DFT results

We ran PBEsol on rescaled r²SCAN geometries on F bound to the Al vacancy in cobalt aluminide in Pm-3m (remark: not checked against measurements; run without spin, though r2SCAN would give the crystal moments; run without spin, though it lies lower with spin) and found that its log10 of the vacancies per host atom needed to trap half of the F (100 °C) is -38.6, its log10 of the vacancies per host atom needed to trap half of the F (400 °C) is -22.1 and its log10 of the vacancies per host atom needed to trap half of the F (800 °C) is -14.5. When F trapped at a vacancy in Mo in Im-3m is calculated with r2SCAN (remark: not checked against measurements), the log10 of the vacancies per host atom needed to trap half of the F (100 °C) is -47.9, the log10 of the vacancies per host atom needed to trap half of the F (400 °C) is -26.9 and the log10 of the vacancies per host atom needed to trap half of the F (800 °C) is -17.2. When F trapped at a vacancy of Au in AuAl2 in Fm-3m is calculated with r²SCAN+rVV10 on rescaled r²SCAN geometries (remark: not checked against measurements), the log10 of the vacancies per host atom needed to trap half of the F (100 °C) is -26.2, the log10 of the vacancies per host atom needed to trap half of the F (400 °C) is -14.6 and the log10 of the vacancies per host atom needed to trap half of the F (800 °C) is -9.2. We ran PBEsol on rescaled r²SCAN geometries on F bound to the Ni vacancy in nickel monosilicide in Pnma (remark: not checked against measurements) and found that its log10 of the vacancies per host atom needed to trap half of the F (100 °C) is -27.9, its log10 of the vacancies per host atom needed to trap half of the F (400 °C) is -15.6 and its log10 of the vacancies per host atom needed to trap half of the F (800 °C) is -9.9. When F bound to the N vacancy in tantalum nitride in P-6m2 is calculated with r²SCAN+rVV10 on rescaled r²SCAN geometries (remark: not checked against measurements), the log10 of the vacancies per host atom needed to trap half of the F (100 °C) is -46.7, the log10 of the vacancies per host atom needed to trap half of the F (400 °C) is -26.3 and the log10 of the vacancies per host atom needed to trap half of the F (800 °C) is -16.9. We ran r2SCAN on F bound to the Si vacancy in tantalum disilicide in P6_222 (remark: not checked against measurements) and found that its log10 of the vacancies per host atom needed to trap half of the F (100 °C) is -37.9, its log10 of the vacancies per host atom needed to trap half of the F (400 °C) is -21.2 and its log10 of the vacancies per host atom needed to trap half of the F (800 °C) is -13.4. We ran r2SCAN on F trapped at a vacancy of Ni in Ni3Al in Pm-3m (remark: not checked against measurements; run without spin, though r2SCAN would give the crystal moments) and found that its log10 of the vacancies per host atom needed to trap half of the F (100 °C) is -34.4, its log10 of the vacancies per host atom needed to trap half of the F (400 °C) is -19.7 and its log10 of the vacancies per host atom needed to trap half of the F (800 °C) is -12.9. We ran r2SCAN on F trapped at a vacancy of Si in RuSi in Pm-3m (remark: not checked against measurements) and found that its log10 of the vacancies per host atom needed to trap half of the F (100 °C) is -37.5, its log10 of the vacancies per host atom needed to trap half of the F (400 °C) is -21.0 and its log10 of the vacancies per host atom needed to trap half of the F (800 °C) is -13.3. We ran r2SCAN on F trapped at a vacancy of N in TiAlN2 in I41/amd (remark: not checked against measurements) and found that its log10 of the vacancies per host atom needed to trap half of the F (100 °C) is -79.2, its log10 of the vacancies per host atom needed to trap half of the F (400 °C) is -44.0 and its log10 of the vacancies per host atom needed to trap half of the F (800 °C) is -27.7. We ran PBEsol on rescaled r²SCAN geometries on F bound to the Si vacancy in trinickel silicide in Pm-3m (remark: not checked against measurements; it has a very soft mode at the vacancy, so its vibrations are rough) and found that its log10 of the vacancies per host atom needed to trap half of the F (100 °C) is -42.1, its log10 of the vacancies per host atom needed to trap half of the F (400 °C) is -24.2 and its log10 of the vacancies per host atom needed to trap half of the F (800 °C) is -16.0.